DFT results

When cubic RhPSe (P2_13) is calculated with PET-OMAD-S+D3(BJ) (machine-learned potential), the volume is 15.6 Å³ per atom. When B substituting for Ge in rutile GeO2 (P42/mnm) (6.25% B) is calculated with PBEsol (remark: doubtful: the moment doesn't fit the electron count, so bands are partly filled on this k-mesh), the net spin moment of the cell is 0.680 μB and the largest spin moment on one atom is 0.132 μB. When a two-dimensional (2D) nanosheet of monoclinic Sn3PtS8 (P2/m) (layer number N = 1) is calculated with MS-PBEl, the theoretical smallest direct gap is 2.020 eV. When Ir2In3 (P-3m1) is calculated with r2SCAN+SOC, the density of states within about 0.2 eV of the Fermi level is 0.588 states/eV per atom. We ran HSE06 on a neutral Cd vacancy (site 4 of 5) in Cd5HgSeTe5 (P3m1) (36-atom cell, from the pure elements) (remark: doubtful: it includes the strain energy of another functional's geometry) and found that its formation energy is 3.27 eV. We ran r2SCAN on a neutral scandium antisite on the silver site (ScAg) in rhombohedral Sc4Pd2AuAg (R-3m) (periodic cell with 32 atoms) and found that its density of states within about 0.4 eV of the Fermi level is 0.787 states/eV per atom. When monoclinic Ir2In5(001) (C2/c) (d_slab = 11.4 Å) is calculated with BEEF-vdW (remark: doubtful: it includes the strain energy of another functional's geometry), the surface energy is 1.04 J/m². When tetragonal Mn5FeCo4 (P4/mmm) is calculated with PET-OMat-S (machine-learned potential), the shear modulus (Hill average) is 96.20 GPa, the Young's modulus (Hill average) is 242.3 GPa, the elastic constant C11 is 262.1 GPa, the elastic constant C12 is 121.8 GPa, the elastic constant C13 is 120.6 GPa and the elastic constant C33 is 259.1 GPa. We ran PBEsol on a neutral missing antimony atom (VSb) in tetragonal RbMgSb (P4/nmm) (periodic cell with 48 atoms) (remark: doubtful) and found that its net spin moment of the cell is 0.483 μB and its largest spin moment on one atom is 0.023 μB. We ran SevenNet-0 (machine-learned potential) on orthorhombic U4B3C5 (Pmm2) and found that its volume is 11.6 Å³ per atom. We ran HSE06@PBE on monoclinic TeSe5 (C2) and found that its theoretical band gap is 0.73 eV. We ran PBEsol on orthorhombic Zr4AlN2 (Cmcm) and found that its bulk modulus is 171 GPa. When a neutral tellurium antisite on the selenium site (TeSe) in a sheet of Pt3TeS4Se (periodic cell with 36 atoms) is calculated with r2SCAN (remark: doubtful), the electron affinity is 3.97 eV. We ran r2SCAN+D3(BJ) on a two-dimensional (2D) nanosheet of tetragonal MnCoS2 (P-4m2) (2-layer slab) and found that its density of states within about 0.2 eV of the Fermi level is 0.569 states/eV per atom. When silicon replacing indium (SiIn) (4-fold site) in tetragonal Ba2AuIn3Al4 (P-4m2) (16.7% Si doping) is calculated with vdW-DF3-opt1 (remark: doubtful), the density of states within about 0.4 eV of the Fermi level is 0.341 states/eV per atom. We ran MACE-MPA-0 (machine-learned potential) on monoclinic Pb6SSe5 (C2/m) and found that its formation energy is -0.57 eV per atom. When niobium replacing zirconium (NbZr) in monoclinic Zr2Co3Si4 (P2_1/c) (on 1 of 8 sublattice sites) is calculated with MACE-MPA-0 (machine-learned potential), the substitution energy is 0.70 eV. When tetragonal Y4Au5In(110) (P4/mmm) (d_slab = 5.0 Å) is calculated with HSE03 (remark: doubtful: it includes the strain energy of another functional's geometry), the surface energy is 0.88 J/m². When rhombohedral Y5P4Sb(11-20) (R-3m) (d_slab = 4.0 Å) is calculated with rev-vdW-DF2, the ionization energy is 4.42 eV. We ran HSE06 on silver replacing osmium (AgOs) in hexagonal Os2B3 (P6_3/mmc) (on 1 of 16 sublattice sites) and found that its density of states within about 0.4 eV of the Fermi level is 0.126 states/eV per atom. We ran PBEsol on monoclinic CuAg2InP2O8 (C2/m) (remark: doubtful) and found that its hole mass (harmonic mean over directions) is 8.342 m_e. When monoclinic Mg2Hg2Se3S (Pm) is calculated with PET-OMAD-S (machine-learned potential), the bulk modulus is 49 GPa. When a sheet of Ag2CdP2S6 (C2/c) (1 layer) is calculated with HSE06+D3, the electron effective mass is 0.22 electron masses. When cubic BaNiSb(001) (P2_13) (d_slab = 6.8 Å) is calculated with PBEsol+DMFT, the largest lasting moment of a d shell in the paramagnet is 0.133 μB and the largest instantaneous moment of a d shell is 0.938 μB.